1. Y2O3(111) (bixbyite, hydroxylated, bridging OH: 3.1 nm⁻²), surface Y atom (bonded to 5 O, and to O of the adsorbate; 1.2 Å below the adsorbate-free surface's top heavy atom) beside the adsorbed product of the step OH* + CF3COOH → O2CCF3* + H2O, at a coverage of 0.52/nm²: r2SCAN+rVV10 (remark: the product may have lower forms) shortest bond length Y-O 2.16 Å, longest bond length Y-O 2.44 Å, bond length Y-O (to the adsorbate) 2.62 Å